Calculated properties

When non-crystalline Pd80Si20 (without spin) is calculated with r²SCAN (remark: a learned potential made the glass), the average atomic charge of Pd (Bader partitioning) is -0.27 e and the average atomic charge of Si (Bader partitioning) is 1.08 e.
When 1/2[1-10](111) slip in CdTe (F-43m, #216) (in the shuffle set) is calculated with r²SCAN, the modulus of the Burgers vector for this slip is 4.637 Å.
We ran r²SCAN on an In atom (with a share of the trapped electrons; neighbours O at 2.10, 2.10, 2.11 and 2.11 Å; nearest metal Zn at 2.95 Å; 2.48 Å from the defect) at an O vacancy (charge 0; the missing O was bonded to 2 In and 2 Zn; nearest metals In at 1.7 Å, Zn at 2.3 Å, In at 2.5 Å, Zn at 2.6 Å and Zn at 3.1 Å) in amorphous In-Zn oxide (In:Zn = 1:3) (remark: a learned potential made the glass; it may ionize in a larger cell; includes a lasting rearrangement of the glass) and found that its number of s electrons gained within the atom's sphere on introducing the defect is 0.06.
When electron-attachment-induced SH loss from gas-phase La(SH)3 giving La(SH)2⁻ is calculated with PBE0-D3(BJ)//ωB97X-D3(BJ) (remark: not checked against measurements; a ground state's spin is unsure), the reaction threshold energy from thermochemistry at 0 K is 2.87 eV.
When randomly distributed N_C substitutional defects in TiC (Fm-3m, #225) (12.0 per 100 lattice sites, or 24% of the C sites) is calculated with r2SCAN on PBEsol geometries, the approximate percentage of the projected density of states at E_F on Ti atoms is 80 %, the approximate percentage of the projected density of states at E_F on C atoms is 15 % and the approximate percentage of the projected density of states at E_F on N atoms is 5 %.
We ran HSE06 + Boltzmann transport with a constant mean free path on CaRh2B2 (Fddd) (r2SCAN structure, axes a < b < c) (remark: the same calculation in r2SCAN missed its lab check) and found that its apparent carrier concentration from the magnitude of the mean Hall coefficient at 295 K is 0.973 ×10²² cm⁻³ and its μ_H(295 K) per nm of mean free path is 1.33 cm²/(V s).
We ran B3LYP-D4/C-PCM with 12 explicit outer waters on the [CrF3(OH)2(H2O)]²⁻ dianion in the aqueous phase (octahedral, quartet) and found that its mean Cr–F bond distance is 1.952 Å, its mean Cr–O(hydroxido) bond length is 1.953 Å, its ⟨r(Cr–OH2)⟩ is 2.099 Å, its hydrogen-bond number N_HB (donor: solute, acceptor: outer waters) is 4 and its number of H-bonds accepted from outer-shell waters is 10.
When a Cl atom (bonded to 3 Rh of the surface) of the adsorbed product of the step AlCl3 → AlCl2* + Cl* on adsorbate-free Rh(111) (coverage 1.01 per nm²) is calculated with r2SCAN ΔSCF on r2SCAN+rVV10 geometries (remark: its lab check passed, but had no case like this; the product may have lower forms), the chlorine 2p3/2 electron binding energy below the Fermi level after calibration against a single experimental peak is 198.56 eV.